Computed values

Experiment gives SnO2 (P42/mnm) a density of 6.9 g/cm³ (tetragonal) and a cohesive energy of 330 kcal/mol, or 4.77 eV per atom (atomization energy per formula unit). rutile SnO2 was studied in r²SCAN, where its density equals 6.90 g/cc and its cohesion energy equals 4.85 eV atom⁻¹. LaTh2Se4 [Cmmm] was studied in r²SCAN, where its density equals 7.37 g/cc, its formation energy with respect to competing phases equals 75 meV per atom, its cohesion energy equals 5.67 eV atom⁻¹ and its electronic density of states at the Fermi level N(EF) equals 0.52 per eV per atom. Within r2SCAN+rVV10, MnOCl [P21/m] is found to have a density of 3.59 g/cc, a formation energy with respect to competing phases of 55 meV per atom and a cohesion energy of 4.36 eV atom⁻¹. Within r²SCAN, cubic Li2BeCl4 [Fd-3m] is found to have a density of 2.22 g/cc, a formation energy with respect to competing phases of 45 meV per atom and a cohesion energy of 3.59 eV atom⁻¹. tetragonal Ir2InP2 [I4/mmm] was studied in r2SCAN+rVV10, where its density equals 9.55 g/cc, its cohesion energy equals 5.31 eV atom⁻¹ and its electronic density of states at the Fermi level N(EF) equals 0.18 per eV per atom. Within r²SCAN, cubic HfOs [Pm-3m] is found to have a density of 17.93 g/cc, a formation energy with respect to competing phases of -236 meV per atom, a cohesion energy of 8.01 eV atom⁻¹ and an electronic density of states at the Fermi level N(EF) of 0.13 per eV per atom. Ba3Gd4O9 [R3] was studied in r²SCAN, where its density equals 6.94 g/cc, its formation energy with respect to competing phases equals 33 meV per atom and its cohesion energy equals 6.34 eV atom⁻¹. Within r²SCAN, monoclinic FeCoSi2 [P21] is found to have a density of 6.63 g/cc, a formation energy with respect to competing phases of -12 meV per atom, a cohesion energy of 5.08 eV atom⁻¹ and an electronic density of states at the Fermi level N(EF) of 0.14 per eV per atom. Within r²SCAN, Ba2LaTaO6 [P21/c] is found to have a density of 7.08 g/cc, a formation energy with respect to competing phases of -31 meV per atom and a cohesion energy of 6.68 eV atom⁻¹. tetragonal TaSbAs [P4/nmm] was studied in r²SCAN, where its density equals 10.52 g/cc, its formation energy with respect to competing phases equals 287 meV per atom, its cohesion energy equals 4.59 eV atom⁻¹ and its electronic density of states at the Fermi level N(EF) equals 0.33 per eV per atom. tetragonal LaIrGe3 [I4mm] was studied in r2SCAN+rVV10, where its density equals 9.22 g/cc, its formation energy with respect to competing phases equals -67 meV per atom, its cohesion energy equals 5.59 eV atom⁻¹ and its electronic density of states at the Fermi level N(EF) equals 0.28 per eV per atom. tetragonal Eu2TeF2 [I4/mmm] was studied in r²SCAN, where its density equals 7.05 g/cc, its formation energy with respect to competing phases equals 3 meV per atom and its cohesion energy equals 4.92 eV atom⁻¹. tetragonal CoBe2 [I4/mmm] was studied in PBE, where its density equals 5.04 g/cc, its formation energy with respect to competing phases equals 1 meV per atom, its cohesion energy equals 4.43 eV atom⁻¹ and its electronic density of states at the Fermi level N(EF) equals 0.32 per eV per atom. tetragonal Cs2PdH4 [P42/mnm] was studied in r2SCAN+rVV10, where its density equals 3.79 g/cc, its formation energy with respect to competing phases equals -23 meV per atom and its cohesion energy equals 2.54 eV atom⁻¹. tetragonal Rh3Ga2Ge5 [I4/mmm] was studied in r²SCAN, where its density equals 8.26 g/cc, its formation energy with respect to competing phases equals 1 meV per atom, its cohesion energy equals 4.54 eV atom⁻¹ and its electronic density of states at the Fermi level N(EF) equals 0.21 per eV per atom. orthorhombic YSiCl [Cmcm] was studied in r2SCAN+rVV10, where its density equals 3.39 g/cc, its formation energy with respect to competing phases equals 156 meV per atom, its cohesion energy equals 4.97 eV atom⁻¹ and its electronic density of states at the Fermi level N(EF) equals 0.20 per eV per atom. Within r²SCAN, PaIr3 [Pm-3m] is found to have a density of 20.00 g/cc, a formation energy with respect to competing phases of -222 meV per atom, a cohesion energy of 7.83 eV atom⁻¹ and an electronic density of states at the Fermi level N(EF) of 0.42 per eV per atom. orthorhombic PaSi [Cmcm] was studied in r²SCAN, where its density equals 10.10 g/cc, its formation energy with respect to competing phases equals 42 meV per atom, its cohesion energy equals 5.98 eV atom⁻¹ and its electronic density of states at the Fermi level N(EF) equals 1.56 per eV per atom. monoclinic CaGa2O4 [P21/m] was studied in r²SCAN, where its density equals 4.92 g/cc, its formation energy with respect to competing phases equals 19 meV per atom and its cohesion energy equals 5.17 eV atom⁻¹. Within r²SCAN, rhombohedral RbYO2 [R-3m] is found to have a density of 5.01 g/cc, a formation energy with respect to competing phases of -116 meV per atom and a cohesion energy of 5.58 eV atom⁻¹. Within r²SCAN, cubic Ca4Mg4Fe3H22 [P-43m] is found to have a density of 2.54 g/cc, a formation energy with respect to competing phases of -8 meV per atom and a cohesion energy of 2.91 eV atom⁻¹. MoP2 [Cmc21] was studied in r²SCAN, where its density equals 5.92 g/cc, its formation energy with respect to competing phases equals -23 meV per atom and its electronic density of states at the Fermi level N(EF) equals 0.17 per eV per atom. Within rev-vdW-DF2, monoclinic Ag2PdTiO6 [C2/m] is found to have a density of 5.71 g/cc and a formation energy with respect to competing phases of 201 meV per atom. rhombohedral KLuS2 [R-3m] was studied in r2SCAN+rVV10, where its density equals 4.74 g/cc, its formation energy with respect to competing phases equals -198 meV per atom and its cohesion energy equals 5.06 eV atom⁻¹.